DFT results

PBE0-D3(BJ) on r²SCAN+rVV10 geometries run on Si40C44H60 model of a-SiC:H at 42 at% H, reaction Si-Si + H2S → Si-SH + H-Si of one molecule with one Si-Si bond, mean over 3 typical bonds (remark: the same calculation in r2SCAN+rVV10 missed its lab check on reaction energies; the glass is a bond-switching model; many such bonds gave no path) finished: ΔEr with respect to the isolated gas molecule and the empty glass host (exothermic if < 0) = 0.71 eV